Computed values

RPBE predicts that As segregated at the Σ5 (210)[001] symmetric tilt grain boundary in bcc Mo (one segregated atom for every 0.89 nm² of boundary) (remark: only its sign in r2SCAN was checked against measurements) has a Rice-Wang change in the work of separation per solute atom (negative if embrittling) (solute at its most stable site on either fracture surface) of -1.77 eV.